Calculations on K2HfF4BrCl (space group Cm) with PBEsol (remark: doubtful: the cell and its end members may not have kept one structure) yield an alloy formation enthalpy from the C2/m parent compounds K2HfF4Cl2 and K2HfF4Br2 of 3.069 meV/atom.